Computed values

compound	system	functional	remark	mean initial-state chemical shift in O 1s binding energy with respect to the same sites in the defect-free host [eV]
amorphous InGaZnO₄ with a low mass density of 4.75 g cm⁻³	11 O atoms (those within 4 Å of the defect) at an O vacancy (charge 0; the missing O was bonded to 1 In, 1 Ga and 1 Zn; nearest metals In at 1.5 Å, Zn at 1.7 Å, Ga at 2.7 Å, Zn at 2.9 Å and Zn at 3.5 Å)	r²SCAN	not checked against measurements; a learned potential made the glass; includes a lasting rearrangement of the glass	-0.29